Simulation summary

a-HfO2 with an OH site density of 6.7 sites/nm², reaction O-H* + Mo(NMe2)4 → O-Mo(NMe2)3* + HNMe2 (Mo(NMe2)4 = tetrakis(dimethylamido)molybdenum), 1.19 nm² cell by HSE06-D3(BJ)//r²SCAN+rVV10 (remark: r2SCAN+rVV10 missed its lab check on barriers; a spin crossing wasn't calculated; a structure isn't fully relaxed; its electronic state is in doubt; one patch of a glass that a learned potential made; the path was followed in a higher electronic state) → activation energy from the adsorbed state 0.18 eV
amorphous MoO3 with 4.1 OH per nm² (a model of molybdenum's native oxide), carrying the product of Ru(PhEt)(Et-chd) → Ru(PhEt)* + Et-chd, reaction Ru(PhEt)* + H2 → RuH(PhEt)* + H* (with that H on an atom that held the fragment), 1.46 nm² cell by optB88-vdW//r²SCAN+rVV10 (remark: not checked against measurements; a lower path may exist; a structure isn't fully relaxed; from a constrained structure, not a true saddle; includes a rearrangement of the surface; its electronic state is in doubt; one patch of a glass that a learned potential made; the precursor's own reaction is doubtful) → activation energy from the adsorbed state 1.10 eV
W native oxide, modeled as a-WO3 with 4.1 OH/nm², reaction Ru(EtCp)(dmpd) → C14H19Ru* + H* (by C-H scission; Ru(EtCp)(dmpd) = (2,4-dimethylpentadienyl)(ethylcyclopentadienyl)ruthenium), 1.46 nm² cell by r²SCAN+rVV10 (remark: this method missed its lab check on barriers; from a constrained structure, not a true saddle; one patch of a glass that a learned potential made) → activation energy from the adsorbed state 2.31 eV, apparent barrier (transition state vs. separated reactants) 1.21 eV
bare Ru(0001) slab, reaction C8H20NSi* + H2O → SiMe2(nBu)(NMe2) + OH* at a full inhibitor layer of butyl(dimethylamino)dimethylsilane (bound by SiMe2(nBu)(NMe2) → SiC8H20N* + ½ H2; 1.9 per nm²), 1.57 nm² cell by r²SCAN+rVV10 (remark: this method missed its lab check on layers' densities and losses) → activation energy from the adsorbed state 0.92 eV, apparent barrier (transition state vs. separated reactants) 0.49 eV, adsorbed-product state energy with respect to the isolated reactants -0.19 eV, overall reaction energy, separated reactants to separated products 0.99 eV, E_des of the gaseous product 1.19 eV